BLYP gives the (100) surface of Ag2Cu5 (I4/mmm) (5.5 Å film) (remark: doubtful: it includes the strain energy of another functional's geometry) a specific surface energy of 0.99 J m⁻².

PBEsol predicts that tetragonal Zr2HfNbSi4Bi4 (I4mm, #107) has a density of states within about 0.4 eV of the Fermi energy of 0.387 states/eV per atom and a mixing energy relative to ZrNbSi2Bi2 and ZrHfSi2Bi2 in the P4mm structure of 1.763 meV atom⁻¹.

r2SCAN predicts that a lead dopant on an arsenic site in rhombohedral Ba2Pt6GeAs (R-3m, #166) (1/4 substitution) has a ΔE_sub of 2.19 eV.

vdW-DF2 gives the (1 1 0) monoclinic Rb2TaF2Br4 surface (C2/m, #12) (slab thickness = 17.8 Å) a work function of 3.67 eV.